Computed values

DFT-LDA gives a neutral phosphorus monovacancy (site 2 of 2) in orthorhombic ordered In0.5Ga0.5P0.75As0.25 (space group Amm2, No. 38) (supercell size: 32 atoms, reference: pure elements) (remark: doubtful: it includes the strain energy of another functional's geometry) a ΔEf of 2.6 eV.

r2SCAN+rVV10 gives a neutral Se-on-S antisite (site 4 of 5) in Mg2Pb5S5Se2 (space group Cm) (42-atom cell, from the pure elements) a ΔEf of 0.2 eV.

r2SCAN+rVV10 predicts that bismuth at the antimony position (site 6 of 8) in monoclinic ordered In0.75Al0.25Sb (space group Cm, No. 8) (1/16 substitution) has an energy of substitution of 0.4 eV.

SCAN+rVV10 predicts that the (100) surface of Y2Pt2In (space group P4/mbm) (15.4 Å film) (remark: doubtful: it includes the strain energy of another functional's geometry) has a surface energy σ of 1.7 J/m^2.

DFT (PBEsol) gives rhombohedral ordered K0.5Na0.5SrBr3 (space group R3, No. 146) a cell volume per atom of 36 Å^3/atom.

HSE03 gives tetragonal Sc4Sn2N (space group I4/mmm, No. 139) a density of states within about 0.4 eV of the Fermi energy of 0.606 states/eV per atom.

HSE06 hybrid DFT predicts that the (100) facet of tetragonal Mg5Sc4 (space group I4/mmm, No. 139) (thickness t = 9.4 Å) has a density of states within about 0.2 eV of the Fermi energy of 0.756 states/eV per atom.

MGGAC gives the (100) surface of Co5Pd2 (space group C2/m) (8.4 Å film) a magnetization M of 1.5 μB per atom.

r2SCAN+SOC gives a neutral H interstitial in Nb14MoIn (space group P4/mmm) (32-atom cell) a density of states within about 0.4 eV of the Fermi energy of 0.988 states/eV per atom.

mTASK gives Au substituting for Cu in CuSiO3 (space group Pmma) (1 in 6) (remark: not the ground state) a total spin moment ms of the cell of 4 Bohr magnetons and a maximum site-projected spin moment of 0.719 Bohr magnetons.

HSE06 hybrid DFT gives the (100) facet of tetragonal ordered GaP0.8As0.2 (space group I-4m2, No. 119) (thickness t = 3.9 Å) a mean nearest-neighbor separation of 2.300 Å, a z_max − z_min of the slab's atomic positions of 3.234 Å and a closest atom–atom distance of 2.279 Å.

BEEF-vdW predicts that a neutral aluminum-on-niobium antisite defect in hexagonal Nb2NiAl3 (space group P63/mmc, No. 194) (supercell size: 36 atoms, reference: pure elements) (remark: doubtful: it includes the strain energy of another functional's geometry) has a ΔEf of 1.4 eV.

PET-OMat-S (machine-learned potential) predicts that As substituting for Se in Cd3SeTe2 (space group Cc) (1 in 6) has an energy of substitution of 1.4 eV.

HSE06 hybrid DFT predicts that monoclinic GeSi2O6 (space group C2/c, No. 15) has a calculated band gap of 6.7 eV.

PBE0-1/3 predicts that InAl3Te4 (space group P63mc) has a calculated maximum gap around the Fermi energy of 2.418 eV and a calculated energy gap between occupied and unoccupied states of 2.418 eV.

MACE-MPA-0 (machine-learned potential) gives zinc at the indium position in monoclinic Rb2NaInI4 (space group P2/m, No. 10) (1/4 substitution) an energy of substitution of 1.2 eV.

r2SCAN+D3(BJ)-ATM predicts that orthorhombic GaAlNP (space group Pmc21, No. 26) has a hole eff. mass (directional harmonic avg.) of 0.472 m_0.

r2SCAN meta-GGA gives gallium at the silicon position (site 1 of 2) in tetragonal PdSi3P4 (space group I-42m, No. 121) (1/12 substitution) a lattice parameter a of 5.242 Å, a lattice parameter c of 10.68 Å, a doped-site bond distance d_avg, averaged over the 4 nearest neighbours of 2.324 Å and a ΔV_atom/V_atom of 0.832 %.

DFT (PBEsol) predicts that orthorhombic Sc3Ir2Co (space group Cmmm, No. 65) has a bulk modulus B of 162 GPa.

BEEF-vdW gives the (110) surface of ScNiAl4 (space group P21/m) (3.8 Å film) an electron work function of 4.4 eV.

BEEF-vdW gives the (001) facet of orthorhombic TaNbGe (space group Pnma, No. 62) (thickness t = 8.4 Å) (remark: doubtful: it includes the strain energy of another functional's geometry) a surface energy σ of 2.3 J/m^2.

DFT (PBEsol) predicts that the (100) surface of HfTiCu3 (space group P4/nmm) (7.9 Å film) has an electron work function of 3.9 eV.

HSE06 hybrid DFT predicts that monoclinic Cd2SnSe3S (space group Cm, No. 8) has a mixing energy relative to Cd2SnSe4 and Cd2SnS4 in the I-42m structure of 1.697 meV/atom.

HISS predicts that monoclinic LiGaSi2O6 (space group C2/c, No. 15) has a calculated band gap of 7.6 eV.